First-principles data

4H-SiC (space group P63mc), Mo on Si's site, 4H polytype, quasi-cubic (k) Si site, charge +1, 1 unpaired electron, no free-carrier scattering, 1e20 defects/cm³, averaged over directions by HSE06 (partly with r2SCAN force constants) + T-matrix and Boltzmann transport (remark: the same calculation in r2SCAN missed its lab check on dopants that give free carriers; the defect's scattering is probably a little low; leaves out scattering by the defect's spin or reorientation; rough, as its electronic state depends on the k-points; the force constants are rough) -> κ_L at 200 K 254 W m⁻¹ K⁻¹, κ_L at 400 K 125 W m⁻¹ K⁻¹, κ_L at 600 K 87.8 W m⁻¹ K⁻¹
indium(III) arsenide (InAs), As-site Br, +2 charge state, 1 × 10²⁰ defects per cm³, excluding phonon scattering by free carriers by HSE06 (partly with r2SCAN force constants) + T-matrix and Boltzmann transport (remark: the same calculation in r2SCAN missed its lab check on dopants that give free carriers; the defect's scattering is probably a little low) -> κ_L at 200 K 18.7 W m⁻¹ K⁻¹, κ_L at 400 K 10.8 W m⁻¹ K⁻¹, κ_L at 600 K 7.58 W m⁻¹ K⁻¹
indium(III) phosphide (InP), C interstitial, +2 charge state, 1 × 10²⁰ defects per cm³, excluding phonon scattering by free carriers by PBEsol (partly with r2SCAN force constants) + T-matrix and Boltzmann transport (remark: the same calculation in r2SCAN missed its lab check on dopants that give free carriers; the defect's scattering is probably a little low; from a small supercell, whose images affect the defect strongly) -> κ_L at 200 K 16.2 W m⁻¹ K⁻¹, κ_L at 400 K 10.1 W m⁻¹ K⁻¹, κ_L at 600 K 7.32 W m⁻¹ K⁻¹